Task: estimate the revTPSS result for Y2Rh2O7 (space group Fd-3m) (remark: the magnetic order is undecided).
Answer: largest atom-resolved magnetic moment 0.54 μ_B, spontaneous magnetization 0.18 T, modulus of the electron spin polarization P(E_F) 67 % and magnetic energy difference ΔE = E_other − E_FM (lowest-energy other order) 6 meV per magnetic atom

Task: estimate the r2SCAN's bands fitted to HSE06's (with spin-orbit coupling) result for In7GaP8 (space group F-43m).
Answer: energy gap E_g of the band structure used, at the HSE06+SOC level 1.42 eV